DFT results

vacant O site at the 180° domain wall lying in the (010) plane of the polar o-phase (Pca2₁) of ZrO2, q = +2, O site (CN 4), defect at frac. coords. (0.25, 0.25, 0.25) of the nonpolar parent, Pbca-type DW with tetragonal mode flipped and polar layers in register, DW area 54 Å²/defect
functional: LDA on r2SCAN+rVV10 geometries
remark: not checked against measurements; uncorrected for its images' field, which can attract the wall
binding energy to the wall (positive if they attract): -0.002 eV
size of its energy difference between the two domains: 0.002 eV